Computed values

The reaction La-O-H* + Zr(NMe2)4 → La-O-Zr(NMe2)3* + HNMe2 (next cycle's ligand exchange; following O-H* + LaCp3 → O-La(C5H5)2* + CpH and then O-La(C5H5)2* + H2O → O-La(C5H5)(OH)* + CpH and then O-La(C5H5)(OH)* + H2O → O-La(OH)2* + CpH; the grafted La is bonded to two O and two OH of the surface) on SiO2(101) (α-cristobalite, 4.9 single silanols/nm²) (periodic cell with a 1.63 nm² cross section) was studied in transition-state theory on HSE06-D3(BJ)//r2SCAN+rVV10 (remark: r2SCAN+rVV10 missed its lab check on barriers; a barrierless path may exist; a lower path may exist; other bonds change too; the starting surface has a lower form), where its log10 of the rate constant of crossing the barrier in s⁻¹ (from the adsorbed state, 100 °C) equals 0.9, its log10 of the rate constant of crossing the barrier in s⁻¹ (from the adsorbed state, 200 °C) equals 3.2, its log10 of the rate constant of crossing the barrier in s⁻¹ (from the adsorbed state, 300 °C) equals 4.8 and its log10 of the rate constant of crossing the barrier in s⁻¹ (from the adsorbed state, 400 °C) equals 5.8.